Crystal; System; Functional; Remark; log10 of the rate constant from the adsorbed state in s⁻¹ at 250 °C
methylated amorphous SiO2 (a model of SiOCH), with 2.8 Si-CH3 and 1.4 OH per nm²; reaction OH* + APTES → C9H22NO3Si* + H2O (APTES = (3-aminopropyl)triethoxysilane), 1.45 nm² cell, gas at 10 Pa; transition-state theory on optB88-vdW//r2SCAN+rVV10; "r2SCAN+rVV10 missed its lab check on sticking probabilities; one patch of a glass that a learned potential made; the slab may have a lower form; with estimated vibrations"; -4.0